r2SCAN run on copper dialuminide (I4/mcm), Mn impurity, rich limits set by the pure elements or spontaneous vacancies, ignoring other compounds (remark: this method missed its lab check; this route is in doubt) finished: equilibrium activation energy Q for diffusion via Al vacancies in the Cu-rich limit, measured from its lowest-energy site = 1.66 eV, activation energy for Al-vacancy-mediated diffusion at equilibrium under Al-rich conditions, referenced to the most stable site = 2.11 eV
RPBE on r2SCAN geometries run on scandium trialuminide (Pm-3m), Fe impurity, rich limits set by the pure elements or spontaneous vacancies, ignoring other compounds (remark: the same calculation in r2SCAN missed its lab check) finished: activation energy for Al-vacancy-mediated diffusion at equilibrium under Al-rich conditions, referenced to the most stable site = 2.80 eV, equilibrium activation energy Q for diffusion via Al vacancies in the Sc-rich limit, measured from its lowest-energy site = 2.21 eV
RPBE on r2SCAN geometries run on titanium trialuminide (I4/mmm), Co impurity, rich limits set by the pure elements or spontaneous vacancies, ignoring other compounds (remark: the same calculation in r2SCAN missed its lab check; this route is in doubt) finished: equilibrium activation energy Q for diffusion via Al vacancies in the Ti-rich limit, measured from its lowest-energy site = 2.66 eV, activation energy for Al-vacancy-mediated diffusion at equilibrium under Al-rich conditions, referenced to the most stable site = 4.27 eV
optB86b-vdW on r2SCAN geometries run on nickel monoaluminide (Pm-3m), Fe impurity, rich limits set by the pure elements or spontaneous vacancies, ignoring other compounds (remark: the same calculation in r2SCAN missed its lab check) finished: equilibrium activation energy Q for diffusion via Al vacancies in the Ni-rich limit, measured from its lowest-energy site = 3.00 eV, activation energy for Al-vacancy-mediated diffusion at equilibrium under Al-rich conditions, referenced to the most stable site = 5.72 eV